Calculated properties

formula & space group & theory & long-wave birefringence by independent particles & long-wave refractive index by independent particles \\
\hline
Br4Cl3F & Amm2 & r2SCAN+rVV10 with independent particles and HSE06's gap, at long wavelengths & 1.127 & 2.21 \\